formula, space group, theory, energy spacing of the two uppermost valence bands [eV]
trigonal V₂AgAsO₈, P3̄m1, r²SCAN, 0.00
CsRb2CaBr5, Immm, r²SCAN+rVV10, 0.00